tetragonal YHfZn4 (P4/mmm), at the lattice parameters of YHfCu4 by WC → mean density of states in a window of roughly ±0.2 eV centred on EF 0.761 states/eV per atom